Calculated properties

hexagonal Mg3CoAl3Si2 (#189) by r²SCAN → ε2^inter(0.5 eV) 15, ε2^inter(0.75 eV) 5.8, ε2^inter(1 eV) 7.1, ε2^inter(1.25 eV) 13, ε2^inter(1.5 eV) 23, ε2^inter(2 eV) 29